DFT results

Crystal & Symmetry & Case & Method & Remark & Result & expt. \\
\hline
wurtzite AlSb & P6$_3$mc & - & GLLB-SC & doubtful & average electron effective mass 0.17 m_e & AlSb (F-43m): electron mass 0.3 m_e (optical) \\
L10 TiRh & - & -3% biaxial strain in the (110) plane & PET-OMAD-S (machine-learned potential) & - & strain-induced change in total energy 18.61 meV/atom; mean in-plane stress (negative in compression) -7.280 GPa & - \\
Cu$_2$FeGeS$_4$ & Fmm2 & +1.5% shear strain between [010] and [001] & SevenNet-l3i5 (machine-learned potential) & - & strain-induced change in total energy 0.417 meV/atom; tangential stress 0.476 GPa & - \\
SnGeTe2 & Cm & +2.25% biaxial strain in the (001) plane & PBE0 & - & computed minimum direct energy gap 1.169 eV & - \\
Si$_3$CGe$_2$ & Imm2 & +4.5% biaxial strain in the (001) plane, other dimensions held & rSCAN & - & computed energy band gap 0.00 eV & - \\
AuCu$_2$ intermetallic & P$\bar{3}$m1 & -3% uniaxial strain along [0001], other dimensions held & LDA & doubtful & strain-induced change in total energy 11.83 meV/atom & - \\
GaScBN$_3$ & Amm2 & - & HSE06 & - & computed minimum direct energy gap 2.303 eV & - \\
barium bismuth iridium oxide Ba$_2$BiIrO$_6$ & Fm$\bar{3}$m & - & AM05 & - & highest spin moment of any atom 0.001 μ_B & - \\
B1 GaN & - & - & PBE & - & D$_{calc}$ 7.127 g/cc; mean distance to the closest neighbouring atom 2.137 Å; length of lattice vector a 4.273 Å; minimum Ga–neighbor distance d$_{min}$ 2.137 Å & GaN (P63mc): density 6.1 g/cm³ (298 K) \\
hafnium tantalum oxide HfTaO$_4$ & R$\bar{3}$m & - & PBE & - & ΔH$_f$ -2.87 eV atom⁻¹ & - \\
Pt$_8$GeSi$_7$ & Pm & +1.5% biaxial strain in the (100) plane & PBEsol & - & largest Pt–ligand distance in the first coordination shell 3.023 Å; lattice strain perpendicular to the (100) planes -1.467 % & - \\
rubidium lithium osmium oxide Rb$_2$LiOs$_2$O$_6$ & R$\bar{3}$ & - & PBE & - & total magnetic moment per atom 0.09 μB per atom & - \\